Simulation summary

According to r2SCAN ΔSCF, Ca on Ga's site next to interstitial F in wurtzite GaN (space group P63mc) (charge -2, atom: N with 3 Ga at 1.86 to 1.92 Å and 1 Ca at 2.29 Å, 2.3 Å from the defect) (remark: such values missed their lab check) has a N 1s XPS chemical shift relative to the defect-free host of -1.96 eV, a N 1s initial-state CLS vs. defect-free bulk of -2.11 eV and a final-state relaxation contribution to the N 1s BE shift from the perfect-lattice value of 0.15 eV.